DFT results

Compound, Symmetry, Theory, Remark, net spin moment [μB/atom]
rhombohedral CrVO3, "R-3, #148", r²SCAN+U, -, 0.00
triclinic LiCrB2O5(OH), "P-1, #2", r²SCAN+U, the magnetic order is undecided, 0.18